Computed values

Q: What does r2SCAN+D4 give for GeAs2Te4 (R3m)?
A: The magnetization M is 0.00 μB/atom.

Task: estimate the r²SCAN result for ScAg₂Sn (P4/mmm).
Answer: volume per atom 19.9 Å3/atom